We ran HISS on a (100) slab of monoclinic Y₂Ni₂Cu₃ (space group C2/m) (4.4-Å-thick slab) and found that its calculated energy band gap is 0.00 eV.
When a (112̄0) slab of rhombohedral Ca₂AuO₂Br (space group R3̄m) (9.4-Å-thick slab) is calculated with r2SCAN+D4, the calculated energy band gap is 2.56 eV.
When a (101) slab of tetragonal BaRh₂B₂ (space group I4/mmm) (7.3-Å-thick slab) is calculated with r2SCAN+SOC, the calculated energy band gap is 0.00 eV.
We ran HSE12s on orthorhombic Mn₂Fe₂PtNi (space group Amm2) and found that its calculated energy band gap is 0.00 eV.
We ran LDA (VWN) on YPd6Bi (space group P4/mmm) and found that its calculated energy band gap is 0.00 eV.
When a (101) slab of tetragonal Sc₂HfIn₃ (space group P4/mmm) (12.2-Å-thick slab) is calculated with rev-vdW-DF2, the calculated energy band gap is 0.00 eV.
When a film with its surfaces parallel to the (100) planes of Y₄Al₂O (roughly 11 angstroms thick, using the ordered phase's crystallographic axes, outermost yttrium atoms replaced by scandium) is calculated with PBEsol, the calculated energy band gap is 0.00 eV.
We ran r²SCAN on triclinic ordered Sr₀.₇Ca₀.₃ (space group P1̄) and found that its calculated energy band gap is 0.00 eV.
We ran HSE12s on a (101̄0) slab of hexagonal Mg₆Y₂Zr (space group P6/mmm) (7.7-Å-thick slab) and found that its calculated energy band gap is 0.00 eV.
We ran HSEsol on monoclinic ZrMo₂Se₄Te₂ (space group Cm) and found that its calculated energy band gap is 0.00 eV.
We ran LDA on orthorhombic CuSbSe (space group Pnma) and found that its calculated energy band gap is 0.00 eV.
We ran optB88-vdW on hexagonal Hf₃Nb₃CoSb₂ (space group P6̄2m) and found that its calculated energy band gap is 0.00 eV.